{"formula": "W2Mo3 intermetallic", "sg": "No. 139", "case": "(110) facet, 8.9 Å thick layer", "xc": "DFT-HSE06", "remark": "doubtful: it includes the strain energy of another functional's geometry", "surface energy per unit area [J/m²]": 3.5}
{"formula": "Ga5N2P2As(100) surface", "sg": "No. 44", "case": "3.6 Å thick layer", "xc": "PET-MAD-S 1.6+D3(BJ) (machine-learned potential)", "surface energy per unit area [J/m²]": 0.8}
{"formula": "Hf3Ni2Zn9", "sg": "Immm", "case": "(001) surface, 10.9 Å film", "xc": "DFT-r2SCAN", "surface energy per unit area [J/m²]": 1.5}
{"formula": "ZrAuAl2", "sg": "Cmcm", "case": "(001) surface, 13.4 Å film", "xc": "DFT-HSE06", "remark": "doubtful: it includes the strain energy of another functional's geometry", "surface energy per unit area [J/m²]": 1.8}
{"formula": "Ir5Pt intermetallic", "sg": "No. 65", "case": "(010) facet, 11.6 Å thick layer", "xc": "r2SCAN+SOC", "remark": "doubtful: it includes the strain energy of another functional's geometry", "surface energy per unit area [J/m²]": 3.2}
{"formula": "RhPt8Pd2 intermetallic", "sg": "No. 12", "case": "(001) facet, 11.9 Å thick layer", "xc": "DFT-HSE06", "remark": "doubtful: it includes the strain energy of another functional's geometry", "surface energy per unit area [J/m²]": 1.9}
{"formula": "nickel germanide (Ni5Ge)", "sg": "No. 65", "case": "(100) facet, 5.3 Å thick layer", "xc": "DFT-HSE06", "remark": "doubtful: it includes the strain energy of another functional's geometry", "surface energy per unit area [J/m²]": 1.7}
{"formula": "scandium hafnium nitride (Sc2Hf3N4)", "sg": "No. 164", "case": "(10-10) facet, 11.0 Å thick layer", "xc": "DFT-PBEsol", "surface energy per unit area [J/m²]": 2.9}
{"formula": "InGaS2Se(010) surface", "sg": "No. 8", "case": "7.6 Å thick layer", "xc": "TM", "remark": "doubtful: it includes the strain energy of another functional's geometry", "surface energy per unit area [J/m²]": 0.3}
{"formula": "iron arsenide (Fe3As)", "sg": "No. 194", "case": "(10-10) facet, 13.0 Å thick layer", "xc": "PET-OMat-S (machine-learned potential)", "surface energy per unit area [J/m²]": 0.9}
{"formula": "barium calcium zinc germanide (BaCaZn2Ge2)", "sg": "No. 164", "case": "(11-20) facet, 6.5 Å thick layer", "xc": "DFT-PBEsol", "surface energy per unit area [J/m²]": 1.0}
{"formula": "WRh2 intermetallic", "sg": "No. 141", "case": "(001) facet, 22.9 Å thick layer", "xc": "DFT (LDA)", "remark": "doubtful: it includes the strain energy of another functional's geometry", "surface energy per unit area [J/m²]": 3.6}